α-cristobalite SiO2(101) surface with 4.9 single silanols/nm², etch step (*O)2SiF2 + CF4(g) → (*O)SiF3 + *OCF3 (CF4 breaking the Si-O back bond; once the site has reacted with 1 HF), 1.63 nm² supercell by r²SCAN+rVV10 (remark: charges from the smooth valence density) → q_Bader(TS) summed over the atoms from the gas -0.04 e, combined Bader charge of the atoms originally in the gas phase, with the products still adsorbed -0.28 e
β-Si3N4(0001) surface without terminating groups, etch step COF2(g) → COF (on 1 N and 1 Si) + F (on 1 Si) (COF2 breaking its C-F bond), 1.50 nm² supercell by r²SCAN+rVV10 (remark: the surface is metastable, as it has a lower form; charges from the smooth valence density) → combined Bader charge of the atoms originally in the gas phase, with the products still adsorbed -0.62 e
bare MgO(100), etch step Br2(g) → Br (on 1 Mg) + Br (on 1 O) (Br2 breaking its Br-Br bond), 1.41 nm² cell by r²SCAN+rVV10 (remark: the product is barely a minimum; charges from the smooth valence density) → combined Bader charge of the atoms originally in the gas phase, with the products still adsorbed -0.68 e
amorphous Al2O3 slab carrying 7.2 F atoms per nm² of surface, etch step HBr(g) → Br (on 1 Al) + H (on 1 O) (HBr splitting its H-Br bond, starting over Al and O), 1.11 nm² supercell by r²SCAN+rVV10 (remark: a surface atom is also pulled from its site; one patch of a glass that a learned potential made; the surface is metastable, as it has a lower form; charges from the smooth valence density) → combined Bader charge of the atoms originally in the gas phase, with the products still adsorbed -0.09 e